According to HSE06 on r2SCAN geometries, the recoil ejection of SiF3 from the surface of clean Si(100)-p(2×2) (buckled dimers) + 6.8 HF/nm² (kick along the outward normal to the group SiF3 as a whole, which has 1 Si-Si bond to the surface and whose Si lies 1.17 Å below the highest atom, 1.18 nm² cell at 0 K) (remark: the same calculation in r2SCAN missed its lab check on differences between elements' cohesive energies) has a frozen-atom removal energy (to take neutral SiF3 far away with every atom frozen) of 3.12 eV.